Calculated properties

- α-BrHfN, pressurized to 4 GPa: PBE+D3(BJ) longest Hf–neighbour distance in the first coordination sphere 2.119 Å, (V − V0)/V0 -8.417 %
- hexagonal B2Hf [P6/mmm, #191], cell parameters taken from AlB2: CHGNet 0.3.0 (machine-learned potential) (remark: without LO-TO splitting) top zone-centre optical mode 601 cm^-1
- GaAlAsSb [R3m], -0.8% biaxial strain in the (0001) plane: MACE-MPA-0 (machine-learned potential) cell volume per atom 26.1 Å³/atom
- cubic FeH6MgPb [F-43m, #216]: GW (G₀W₀@PBE) theoretical min. direct gap 1.264 eV
- orthorhombic AlN3Sc2 [Imm2, #44]: PBEsol polycrystalline shear wave velocity 3.955 km/s, θD^el 564.2 K
- hexagonal Ti [P6/mmm, #191], pressurized to 4 GPa: PBE lowest zone-center optical phonon frequency (negative if imaginary) 139.2 cm^-1
- hexagonal HgMgPbSe3 [P-6, #174]: PBE cell volume per atom 27.4 Å³/atom
- monoclinic GeO8PbSi2 [C2, #5]: SevenNet-0 (machine-learned potential) lowest zone-center optical phonon frequency (negative if imaginary) 54.53 cm^-1
- monoclinic HfNb3Si4 [Pm, #6], [100] axis strained uniaxially by -1.2%: PET-OMat-S (machine-learned potential) E_strained − E_unstrained 1.994 meV per atom, axial stress under uniaxial loading (tensile positive) -3.426 GPa
- trigonal Ag2AlCo2P [P3m1, #156]: PBE DOS within ~0.2 eV of EF 0.701 states/eV per atom
- KMoS2 [P-1], +2% uniaxial strain along [100], other dimensions held: PBE theoretical min. direct gap 0.790 eV
- Sn2SiGe3 [P3m1]: PBEsol formation energy per atom 0.10 eV per atom
- trigonal ordered In0.5Ga0.25Al0.25O [P-3m1, #164]: PBE cell volume per atom 12.7 Å³/atom
- VWS2Se2, sheet: r2SCAN (remark: doubtful) workfunction 5.86 eV
- matlockite-type BaFI [P4/nmm], +1.6% uniaxial strain along [100]: PBEsol+D3(BJ) electron effective mass m* 0.45 m₀
- tetragonal Ge3LaRh [I4mm, #107]: PET-OMat-S (machine-learned potential) cell volume per atom 20.3 Å³/atom
- WPtSe4 [P2/m], at 1 GPa: optB88-vdW cell volume per atom 22.2 Å³/atom
- hexagonal Co2Cr3O8 [P6_3mc, #186]: PBE+U cell volume per atom 10.3 Å³/atom
- trigonal SSe3VW [P3m1, #156], cell parameters taken from NbWSSe3: rev-vdW-DF2 net magnetization 0.13 Bohr magnetons per atom
- orthorhombic Co2InScZr [Cmmm, #65]: PBE formation energy per atom -0.29 eV per atom
- cubic GaSi [Fm-3m, #225]: PW91 theoretical electronic band gap 0.00 eV
- trigonal AlGaNP [P3m1, #156], [11-20], [1-100] shear strain component = +4.5%: PBE theoretical electronic band gap 0.00 eV
- AlB2As3 [P3m1], +1.6% biaxial strain in the (0001) plane: LDA DOS within ~0.4 eV of EF 0.236 states/eV per atom, E_strained − E_unstrained 7.785 meV per atom, half-trace of the in-plane stress tensor (compression negative) 4.511 GPa
- orthorhombic ordered GaP0.75Sb0.25 [Amm2, #38]: PBE formation energy per atom -0.29 eV per atom